{"formula": "monoclinic YInC3N6", "sg": "Cm", "xc": "DFT-r2SCAN", "photon energy at which the absorption coefficient reaches 10 μm⁻¹ [eV]": 3.472, "reflectance (589 nm) [%]": 16.07, "n at 589 nm": 2.338, "extinction coefficient k at 589 nm": 0.000, "n at 193 nm": 2.328, "extinction coefficient k at 193 nm": 1.406}
{"formula": "hexagonal calcium oxide", "sg": "P63mc", "xc": "DFT-PBEsol", "photon energy at which the absorption coefficient reaches 10 μm⁻¹ [eV]": 4.718, "reflectance (589 nm) [%]": 10.12, "n at 589 nm": 1.933, "extinction coefficient k at 589 nm": 0.000, "n at 193 nm": 1.919, "extinction coefficient k at 193 nm": 1.322, "lab value": "CaO (cubic, Fm-3m): refractive index 1.837 (293 K)"}
{"formula": "monoclinic Na2ScBiSe2S2", "sg": "P2/m", "case": "ε_biax = +0.5% in the (001) plane", "xc": "v2-sregTM", "photon energy at which the absorption coefficient reaches 10 μm⁻¹ [eV]": 2.475, "reflectance (589 nm) [%]": 30.00, "n at 589 nm": 3.422, "extinction coefficient k at 589 nm": 0.012, "n at 193 nm": 1.050, "extinction coefficient k at 193 nm": 1.459}
{"formula": "orthorhombic HfSeTe", "sg": "I212121", "xc": "evGW@r2SCAN", "photon energy at which the absorption coefficient reaches 10 μm⁻¹ [eV]": 3.362, "reflectance (589 nm) [%]": 18.10, "n at 589 nm": 2.481, "extinction coefficient k at 589 nm": 0.000, "n at 193 nm": 1.984, "extinction coefficient k at 193 nm": 1.083}
{"formula": "cubic Cs2AuRhCl6", "sg": "Fm-3m", "xc": "EV93", "photon energy at which the absorption coefficient reaches 10 μm⁻¹ [eV]": 1.306, "reflectance (589 nm) [%]": 46.62, "n at 589 nm": 1.617, "extinction coefficient k at 589 nm": 2.295, "n at 193 nm": 1.711, "extinction coefficient k at 193 nm": 0.117}
{"formula": "rhombohedral SbP3", "sg": "R3", "xc": "DFT-HSE06", "photon energy at which the absorption coefficient reaches 10 μm⁻¹ [eV]": 1.630, "reflectance (589 nm) [%]": 46.47, "n at 589 nm": 4.646, "extinction coefficient k at 589 nm": 1.686, "n at 193 nm": 1.980, "extinction coefficient k at 193 nm": 2.688}
{"formula": "monoclinic LaIn2BiSe4", "sg": "P2/m", "xc": "DFT-HSE06", "photon energy at which the absorption coefficient reaches 10 μm⁻¹ [eV]": 1.679, "reflectance (589 nm) [%]": 43.87, "n at 589 nm": 4.492, "extinction coefficient k at 589 nm": 1.360, "n at 193 nm": 0.969, "extinction coefficient k at 193 nm": 2.002}
{"formula": "trigonal InSnO3", "sg": "P-31m", "case": "-2.4% (0001) biaxial strain, out-of-plane dimension fixed", "xc": "DFT-PBEsol", "photon energy at which the absorption coefficient reaches 10 μm⁻¹ [eV]": 2.925, "reflectance (589 nm) [%]": 16.34, "n at 589 nm": 2.333, "extinction coefficient k at 589 nm": 0.217, "n at 193 nm": 1.805, "extinction coefficient k at 193 nm": 0.782}
{"formula": "cubic Rb2InBiI6", "sg": "Fm-3m", "xc": "DFT-PBEsol", "photon energy at which the absorption coefficient reaches 10 μm⁻¹ [eV]": 1.055, "reflectance (589 nm) [%]": 38.15, "n at 589 nm": 1.871, "extinction coefficient k at 589 nm": 1.964, "n at 193 nm": 1.772, "extinction coefficient k at 193 nm": 1.707}
{"formula": "monoclinic CuNbO3", "sg": "P21/c", "case": "ε_biax = +1% in the (001) plane", "xc": "DFT-HSE06", "photon energy at which the absorption coefficient reaches 10 μm⁻¹ [eV]": 2.276, "reflectance (589 nm) [%]": 29.52, "n at 589 nm": 3.375, "extinction coefficient k at 589 nm": 0.111, "n at 193 nm": 2.608, "extinction coefficient k at 193 nm": 1.205}
{"formula": "rhombohedral Zn3InAlSe6", "sg": "R3", "case": "ε_biax = -1.5% in the (0001) plane", "xc": "DFT-r2SCAN", "photon energy at which the absorption coefficient reaches 10 μm⁻¹ [eV]": 3.359, "reflectance (589 nm) [%]": 22.87, "n at 589 nm": 2.827, "extinction coefficient k at 589 nm": 0.126, "n at 193 nm": 2.341, "extinction coefficient k at 193 nm": 2.050}
{"formula": "tetragonal MgSnS2", "sg": "P4/nmm", "xc": "DFT-r2SCAN", "remark": "doubtful", "photon energy at which the absorption coefficient reaches 10 μm⁻¹ [eV]": 1.876, "extinction coefficient k at 589 nm": 0.982}